| Formula | Space group | Case | Functional | Remark | Result |
|---|---|---|---|---|---|
| Ba₂AgIn₃Sn₄ | C222 | Al_Sn center (site 1 of 3), site fraction 1/12 | HSE06 hybrid DFT | doubtful | substitution energy 0.04 eV |
| MoVC2 | P-3m1 | - | GGA-PBEsol | - | density of states within about 0.2 eV of the Fermi level 0.725 states/eV per atom; mean Fermi velocity 3.106 10⁵ m/s |
| Nb₄GaC₂ | R3̄m | V_Nb⁰ center (site 2 of 2), 28 atoms per supercell | r2SCAN meta-GGA | - | mean outward shift of the defect site's first shell of neighbours 0.043 Å; largest shift of a host atom 0.089 Å |
| BaIrIn₂ | R3m | - | PET-MAD-S 1.6 (machine-learned potential) | - | lowest optical phonon at the zone centre (negative if imaginary) 69.05 cm⁻¹ |
| (112̄0) Hf₄C₂AsSe surface | P6̄m2 | thickness t = 5.1 Å | HSE06 hybrid DFT | - | calculated band gap 0.00 eV |
| CaAuAs | P6₃mc | - | GGA-PBEsol | - | formation energy -0.88 eV per atom |
| Fe₃CoNi₂Ge₃ | Amm2 | - | SevenNet-l3i5 (machine-learned potential) | - | elastic Debye temperature 314.7 K |
| Mg₅RhAg | P4/mmm | Pb_Ag center, site fraction 1/4 | GGA-PBEsol | - | density of states within about 0.4 eV of the Fermi level 0.402 states/eV per atom |
| NbFeCo₄ | F4̄3m | Fe_Nb⁰ center, 24 atoms per supercell | PBEsol+DMFT | - | largest lasting moment of a d shell in the paramagnet 2.548 μB; largest instantaneous moment of a d shell 2.773 μB |
| Sc4Ga2CN | P-3m1 | neutral Ga-on-Sc antisite (next to 3 N), 32-atom cell, from the pure elements | r2SCAN+SOC | doubtful: it includes the strain energy of another functional's geometry | formation energy 2.50 eV |
| La₂IrO₅ | I4̄ | - | r2SCAN meta-GGA | - | density of states within about 0.4 eV of the Fermi level 0.348 states/eV per atom; largest spin moment on one atom 0.932 μB |
| Tl2HgBr4 | C2/m | - | AM05 | doubtful: it relaxed to a cell whose proportions differ from the given one's by over 8% | transverse speed of sound in a polycrystal 0.942 km/s; elastic Debye temperature 96.81 K |
| Nb₂CSi | P6₃/mmc | - | r2SCAN+SOC | - | density of states within about 0.4 eV of the Fermi level 0.349 states/eV per atom |
| (100) Cs₂TiBr₅I surface | I4mm | thickness t = 3.8 Å | GGA-PBEsol | - | ionization energy 6.04 eV |
| (010) ZrMoGe surface | Pnma | thickness t = 5.3 Å | r2SCAN+SOC | - | surface energy 2.43 J/m² |
| strontium orthogermanate | P2₁/m | - | GGA-PBEsol | - | calculated band gap 3.63 eV |